formula, system, method, remark, result
chlorinated m-HfO2(-111) with 9.2 Cl/nm², "reaction Hf* + Cl* + iPrOH(g) → Hf(OiPr)* + HCl(g) at a top Hf atom (originally bonded to 4 O and 3 Cl), surface unit cell of 1.31 nm²", ωB97M-V//r2SCAN+rVV10, not checked against measurements; a state may be metastable; includes the strain of a crowded layer; may include a rearrangement of the surface, reaction energy of the ligand's uptake -0.34 eV
Ga-Zn-O in the amorphous phase (Ga:Zn at. ratio 5:1), "O atom (bonded to 2 Ga and 1 Zn at 1.83 to 1.96 Å), quenched, defect-free, sample ID 2", HSE06 on r2SCAN geometries, such values missed their lab check; a learned potential made the glass, quadrupole coupling C_Q of ¹⁷O 5.25 MHz
Si at the (11-21)[1-100] symmetric tilt grain boundary in hcp Ru, one solute atom per 0.84 nm², r²SCAN, not checked against measurements; the host has moments that may be an artifact, free-surface segregation energy from a substitutional site in bulk Ru (negative if bound) (solute at its most stable site on either fracture surface) -1.95 eV
La_Hf–V_O pair at the 180° domain wall lying in the (010) plane of the polar o-phase (Pca2₁) of Hf0.5Zr0.5O2, "with the tetragonal pattern reversed and the polar layers in register, which is locally Pbca, cations ordered in planes that alternate along c, charge +1, defect at (0, 0, 0) and (0.25, -0.25, 0.25) of the non-polar parent's cell, 3-fold O site, one defect per 53 Å² of wall", HSE06 on r2SCAN+rVV10 geometries, "not checked against measurements; the defect's form is only metastable; uncorrected for its images' field, which can attract the wall", binding energy to the wall (positive if they attract) 0.063 eV; size of its energy difference between the two domains 0.001 eV
N2O adsorbed on Ir(111), -, RPBE//rev-vdW-DF2, the same calculation in rev-vdW-DF2 missed its lab check, "adsorption energy (negative if bound) 0.26 eV; formation energy (against NH3(g), H2O(g) and H2(g)) 4.62 eV"
dissociation of adsorbed SiF2I2 into adsorbed SiFI2 and an adsorbed F atom on Ni-terminated δ-Ni2Si(100) (axes b < a < c), -, optB88-vdW//rev-vdW-DF2, "the same calculation in rev-vdW-DF2 missed its lab check; the path may rise further; only an estimate, as no saddle converged; further bonds break past the saddle", activation barrier from the adsorbed reactant 0.24 eV; energy of the transition state relative to the gas-phase reactant -1.23 eV
β-Si3N4, point defect Ag(Si), r2SCAN with HSE06 band edges, an unsure finite-size correction, zero phonon line (hole capture at charge -3) 3.43 eV; relaxation energy (hole capture at charge -3) 0.71 eV; mean phonon energy (hole capture at charge -3) 79 meV; lower bound on the Huang Rhys factor (hole capture at charge -3) 9.0; classical barrier to nonradiative capture (hole capture at charge -3) 2.61 eV; emission width at 300 K (hole capture at charge -3) 0.58 eV
Ga-Zn-O in the amorphous phase (Ga:Zn at. ratio 2:1), "O atom (bonded to 3 Ga; 2.65 Å from the defect) at an O vacancy (charge +2; the missing O was bonded to 2 Ga and 2 Zn; nearest metals Ga at 1.8 Å, Zn at 2.3 Å, Zn at 2.6 Å, Ga at 2.6 Å and Zn at 3.0 Å)", r²SCAN, such values missed their lab check; a learned potential made the glass; includes a lasting rearrangement of the glass, quadrupole coupling C_Q of ¹⁷O 6.57 MHz; field-gradient asymmetry η 0.22
gaseous HfI3⁺, "singlet, cation of: hafnium triiodide", ωB97X-D3(BJ), -, zero-point energy 0.055 eV
the reaction CH2CH* → CH2* + CH* on Si-terminated tetragonal WSi2(112), -, rev-vdW-DF2, the surface itself rearranges, C-C distance in the transition state (breaking bond) 1.82 Å; magnitude of the transition state's imaginary frequency (rigid slab) 342 cm-1; net Bader charge on the adsorbate in the transition state -1.88 e; zero-point correction to the forward barrier -0.07 eV
V_O in a-In-Ga-Zn-O (In:Ga:Zn = 3:1:2), S2 (168-atom structural model), r2SCAN + transition-state theory, a learned potential made the glass; not checked against measurements, "log10 of the defect's diffusivity in cm²/s (charge +2, at 100 °C) -22.6; log10 of the defect's diffusivity in cm²/s (charge +2, at 200 °C) -18.3; log10 of the defect's diffusivity in cm²/s (charge +2, at 300 °C) -15.4; log10 of the defect's diffusivity in cm²/s (charge +2, at 400 °C) -13.4"
gas-phase dissociation GaCl(NEtMe) → Ga(NEtMe) + Cl, -, r2SCAN-D4//ωB97X-D3(BJ), not checked against measurements, bond dissociation energy at 0 K 2.67 eV
In-Ga-O in the amorphous phase (In:Ga at. ratio 3:1), "O atom (neighbours Ga at 1.84 Å (which has 4 O), Ga at 1.87 Å (5 O), In at 2.22 Å (6 O)), pristine, quenched model 4, 1 eV broadening, energies calibrated against the measured ZnO peak", r2SCAN with half a core hole, such values missed their lab check; a learned potential made the glass, onset of the O K-edge absorption (where the cross-section reaches 0.25 Mb) 532.08 eV; centroid of the O K-edge absorption (over 528 to 548 eV) 539.02 eV; peak energy of the O K-edge absorption (1st of 3 peaks) 534.0 eV; peak energy of the O K-edge absorption (2nd of 3 peaks) 536.7 eV; peak energy of the O K-edge absorption (3rd of 3 peaks) 540.8 eV
amorphous InGaZnO4, "O atom (bonded to 2 In and 2 Ga; 2.58 Å from the defect) at an O vacancy holding one H (charge +1; as H on metal; the missing O was bonded to 1 In, 1 Ga and 1 Zn; nearest metals Ga at 2.0 Å, In at 2.3 Å, Zn at 2.5 Å, Ga at 2.8 Å and Ga at 3.2 Å)", HSE06 on r2SCAN geometries, such values missed their lab check; a learned potential made the glass, quadrupole coupling C_Q of ¹⁷O 3.07 MHz
alpha-GaN, "point defect H(i), defect charge +1, point group C3v", PBEsol at r2SCAN's lattice, -, bond length H-N (at the defect) 1.023 Å
one Pb interstitial in FSG (SiOF) with 7% F, EF at midgap, HSE06 on r2SCAN geometries, not checked against measurements; the glass is a bond-switching model, most stable charge state 1 e